Simulation summary

Ru(dmbd)(CO)3 adsorbed on Ru(10-15) precovered with 11.8 H per nm², 1.69 nm² cell, dmbd: 2,3-dimethylbutadiene by rev-vdW-DF2 (remark: an adsorbed state may be short-lived; it may split as it lands) => net Bader charge on the adsorbate -0.92 e, work function change on adsorption -0.70 eV, highest harmonic wavenumber of the adsorbate 3082 cm-1